Simulation summary

In(NH3)2F3 in #12; r²SCAN+SOC; valence spin splitting: 0.00 meV; valence spin splitting coefficient α: 0.00 eV Å; conduction spin splitting: 0.00 meV; conduction spin splitting coefficient α: 0.00 eV Å
CaLu2O4 in Fd-3m; r²SCAN+SOC; valence spin splitting: 0.00 meV; valence spin splitting coefficient α: 0.00 eV Å; conduction spin splitting: 0.00 meV; conduction spin splitting coefficient α: 0.00 eV Å
Pb2Cd(BO3)2 in #12; r²SCAN+SOC; valence spin splitting: 0.00 meV; valence spin splitting coefficient α: 0.00 eV Å; conduction spin splitting: 0.00 meV; conduction spin splitting coefficient α: 0.00 eV Å
FrH in #221; r²SCAN+SOC; valence spin splitting: 0.00 meV; valence spin splitting coefficient α: 0.00 eV Å; conduction spin splitting: 0.00 meV; conduction spin splitting coefficient α: 0.00 eV Å
Li2Cd2O3 in #12; r²SCAN+SOC; valence spin splitting: 0.00 meV; valence spin splitting coefficient α: 0.00 eV Å; conduction spin splitting: 0.00 meV; conduction spin splitting coefficient α: 0.00 eV Å
KInCl2F2 in #123; r²SCAN+SOC; valence spin splitting: 0.00 meV; valence spin splitting coefficient α: 0.00 eV Å; conduction spin splitting: 0.00 meV; conduction spin splitting coefficient α: 0.00 eV Å
MgSiP2 in #33; r²SCAN+SOC; valence spin splitting: 0.00 meV; valence spin splitting coefficient α: 0.06 eV Å; conduction spin splitting: 0.00 meV
C12H7Cl2NO6 in #7; r²SCAN+SOC; valence spin splitting: 0.00 meV; conduction spin splitting: 0.00 meV
K2Bi(IO3)5 in #39; r²SCAN+SOC; valence spin splitting: 0.00 meV; conduction spin splitting: 60 meV; conduction spin splitting coefficient α: 0.32 eV Å
SnO in #64; r²SCAN+SOC; valence spin splitting: 0.00 meV; valence spin splitting coefficient α: 0.00 eV Å; conduction spin splitting: 0.00 meV; conduction spin splitting coefficient α: 0.00 eV Å
CaMgTi2O6 in #15; r²SCAN+SOC; valence spin splitting: 0.00 meV; valence spin splitting coefficient α: 0.00 eV Å; conduction spin splitting: 0.00 meV; conduction spin splitting coefficient α: 0.00 eV Å
Rb2NaRhBr6 in P-3m1; r²SCAN+SOC; valence spin splitting: 0.00 meV; valence spin splitting coefficient α: 0.00 eV Å; conduction spin splitting: 0.00 meV; conduction spin splitting coefficient α: 0.00 eV Å
SrRhAtO6 in P312; r²SCAN+SOC; valence spin splitting: 25 meV; valence spin splitting coefficient α: 0.29 eV Å; conduction spin splitting: 13 meV; conduction spin splitting coefficient α: 0.13 eV Å
K2HBO2 in #36; r²SCAN+SOC; valence spin splitting: 2 meV; conduction spin splitting: 1 meV
C26H36Br2N4O6 in #2; r²SCAN+SOC; valence spin splitting: 0.00 meV; valence spin splitting coefficient α: 0.00 eV Å; conduction spin splitting: 0.00 meV; conduction spin splitting coefficient α: 0.00 eV Å
In2S3 in #8; r²SCAN+SOC; valence spin splitting: 6 meV; conduction spin splitting: 0.00 meV
Rb2Sc2As2O in #139; r²SCAN+SOC; valence spin splitting: 0.00 meV; valence spin splitting coefficient α: 0.00 eV Å; conduction spin splitting: 0.00 meV; conduction spin splitting coefficient α: 0.00 eV Å
LiRaYO3 in #63; r²SCAN+SOC; valence spin splitting: 0.00 meV; valence spin splitting coefficient α: 0.00 eV Å; conduction spin splitting: 0.00 meV; conduction spin splitting coefficient α: 0.00 eV Å
LiPaN2 in #141; r²SCAN+SOC; valence spin splitting: 0.00 meV; valence spin splitting coefficient α: 0.00 eV Å; conduction spin splitting: 0.00 meV; conduction spin splitting coefficient α: 0.00 eV Å
K2SeF6 in #164; r²SCAN+SOC; valence spin splitting: 0.00 meV; valence spin splitting coefficient α: 0.00 eV Å; conduction spin splitting: 0.00 meV; conduction spin splitting coefficient α: 0.00 eV Å
Sc2(SeO3)2(SeO4) in P21/c; r²SCAN+SOC; valence spin splitting: 0.00 meV; valence spin splitting coefficient α: 0.00 eV Å; conduction spin splitting: 0.00 meV; conduction spin splitting coefficient α: 0.00 eV Å
CaSc2S4 in #62; r²SCAN+SOC; valence spin splitting: 0.00 meV; valence spin splitting coefficient α: 0.00 eV Å; conduction spin splitting: 0.00 meV; conduction spin splitting coefficient α: 0.00 eV Å
lithium niobate-type MgTiO3; r²SCAN+SOC; valence spin splitting: 1 meV; conduction spin splitting: 15 meV
CsSrPS4 in #11; r²SCAN+SOC; valence spin splitting: 0.00 meV; valence spin splitting coefficient α: 0.00 eV Å; conduction spin splitting: 0.00 meV; conduction spin splitting coefficient α: 0.00 eV Å
C6H10S2 in #14; r²SCAN+SOC; valence spin splitting: 0.00 meV; valence spin splitting coefficient α: 0.00 eV Å; conduction spin splitting: 0.00 meV; conduction spin splitting coefficient α: 0.00 eV Å
SrCa2WN4 in #31; r²SCAN+SOC; valence spin splitting: 0.00 meV; conduction spin splitting: 4 meV
CaCd2Br6 in C2/m; r²SCAN+SOC; valence spin splitting: 0.00 meV; valence spin splitting coefficient α: 0.00 eV Å; conduction spin splitting: 0.00 meV; conduction spin splitting coefficient α: 0.00 eV Å
LiLa2CuO2S2 in #115; r²SCAN+SOC; valence spin splitting: 0.00 meV; conduction spin splitting: 0.00 meV
RbLiBi2Mo4O16 in #15; r²SCAN+SOC; valence spin splitting: 0.00 meV; valence spin splitting coefficient α: 0.00 eV Å; conduction spin splitting: 0.00 meV; conduction spin splitting coefficient α: 0.00 eV Å
C12H12AgK5N2O22S4 in P-1; r²SCAN+SOC; valence spin splitting: 0.00 meV; valence spin splitting coefficient α: 0.00 eV Å; conduction spin splitting: 0.00 meV; conduction spin splitting coefficient α: 0.00 eV Å
PbVO2(PO4) in P21/c; r²SCAN+SOC; valence spin splitting: 0.00 meV; valence spin splitting coefficient α: 0.00 eV Å; conduction spin splitting: 0.00 meV; conduction spin splitting coefficient α: 0.00 eV Å
C12H9ClN2O4S in #9; r²SCAN+SOC; valence spin splitting: 0.00 meV; conduction spin splitting: 0.00 meV